Simulation summary

silicon at the Σ11 (113)[1-10] symmetric tilt boundary of body-centered cubic Mo, one solute atom per 0.99 nm²
functional: GGA-PBEsol
remark: the same calculation in r2SCAN missed its lab check
segregation energy at the most stable site, relative to a substitutional site in bulk Mo (negative = favorable segregation): -1.25 eV